Computed values

When a surface Rh atom (bonded to H and 9 Rh, and to Cl of the adsorbate; 0.1 Å above the adsorbate-free surface's top heavy atom) beside the adsorbed product of the step SiH2Cl* → SiH2* + Cl* (earlier: SiH2Cl2 dissociates at its bond to Cl) on uncovered (111) face of rhodium (1.01 nm⁻² coverage) is calculated with r2SCAN+rVV10 (remark: the product may have lower forms), the d(Rh–H) is 1.94 Å, the shortest Rh–Rh bond is 2.65 Å, the max. Rh-Rh bond distance is 2.75 Å and the surface–adsorbate Rh–Cl bond length is 2.49 Å.